Q: What does SevenNet-l3i5 (machine-learned potential) give for a neutral v_F center in Pb₂F₂ClBr (space group P4mm) (pure-element reservoirs, 24-atom supercell)?
A: The formation energy E_f is 4.13 eV.

Q: What does rev-vdW-DF2 give for a two-dimensional crystal of Sn₂Ge₂S₃Te (space group Pm) (2 monolayers) (remark: doubtful: the gap is so narrow that the bands may be inverted)?
A: The harmonic mean of the directional hole effective masses is 0.361 m₀.

Q: What does SevenNet-0 (machine-learned potential) give for the (001) facet of rutile VO₂ (t_film = 5.6 Å)?
A: The specific surface energy is 0.97 J m⁻².

Task: estimate the MACE-MPA-0 (machine-learned potential) result for Bi₃Se₂S (space group P3̄m1).
Answer: stiffness matrix element C11 59.60 GPa, stiffness matrix element C12 67.06 GPa, stiffness matrix element C13 39.53 GPa, stiffness matrix element C33 41.95 GPa and stiffness matrix element C44 26.46 GPa

Task: estimate the LDA result for a neutral Sᵢ center in polydymite (Ni₃S₄) (28-atom cell, S-rich growth conditions) (remark: doubtful: it includes the strain energy of another functional's geometry).
Answer: formation energy E_f 1.42 eV

Q: What does PBE give for baddeleyite-type HfO₂ (remark: doubtful: it includes the strain energy of another functional's geometry)?
A: The E_f is -3.46 eV per atom.
In the lab, it shows a formation enthalpy of -1144.7 kJ/mol (monoclinic, 298 K).

Task: estimate the PBEsol result for CoNiB₂ (space group Pmn2₁).
Answer: a 2.971 Å, b lattice parameter 5.347 Å, unit cell dimension c 3.877 Å, density 7.508 g/cm3, mean distance to the closest neighbouring atom 1.942 Å and shortest interatomic contact 1.797 Å

Task: estimate the PBE+D3 result for the (001) facet of tetrarooseveltite (BiAsO₄) (t_film = 11.6 Å).
Answer: conduction band minimum below the vacuum level 4.38 eV

Q: What does PBE0@PBE give for MgCd₂TeS₂ (space group Cc)?
A: The theoretical VBM–CBM gap is 2.78 eV.

Q: What does r2SCAN give for the (101̄0) facet of MoAl₅ (space group P6₃22) (t_film = 8.5 Å)?
A: The work function φ is 4.13 eV.

Task: estimate the SCAN result for a neutral v_C center (site 4 of 5) in TiHf₃NbC₅ (space group Cm) (30 atoms/cell).
Answer: DOS within ~0.4 eV of EF 0.231 states/eV per atom

Q: What does PBE give for the (010) facet of Al₃P₂As (space group Imm2) (t_film = 5.9 Å)?
A: The mean distance to the closest neighbouring atom is 2.377 Å, the height difference between the highest and lowest nuclei in the film is 4.314 Å and the shortest interatomic contact is 2.346 Å.